First-principles data

amorphous SiO₂ with 4.1×10¹⁴ OH/cm², reaction PH3 → PH2* + H* (with the H going to the surface's O, opening one of the surface's Si-O bonds), at a gas pressure of 10 Pa, in a 1.45 nm² simulation cell by transition-state theory on optB88-vdW//r²SCAN+rVV10 (remark: r2SCAN+rVV10 missed its lab check on sticking probabilities; one patch of a glass that a learned potential made; the product can fall back, so it assumes a further step that takes 1 s; the slab has a lower form) → log10 of net reaction events per site per second at 150 °C, disregarding competing reactions -21.2, log10 of net reaction events per site per second at 250 °C, disregarding competing reactions -18.5, log10 of net reaction events per site per second at 350 °C, disregarding competing reactions -17.3, log10 of net reaction events per site per second at 450 °C, disregarding competing reactions -16.4